According to HSE06, a Ge atom (bonded to 3 Si at 2.38 to 2.40 Å and 1 Ge at 2.44 Å; 6.6 Å into the Si0.75Ge0.25 from the interface) in a stack of nitrided SiO2 on Si0.75Ge0.25(110) strained to Si (remark: one small model of the interface) has a ground-state intrinsic atomic orbital (IAO) charge on the germanium atom of -0.06 e.

According to HSE06, a Ge atom (bonded to 1 H at 1.53 Å and 3 Ge at 2.42 to 2.44 Å; 0.9 Å into the Ge from the interface) in a stack of Ge(110)–GeO<sub>2</sub> interface (remark: one small model of the interface) has a ground-state intrinsic atomic orbital (IAO) charge on the germanium atom of 0.04 e.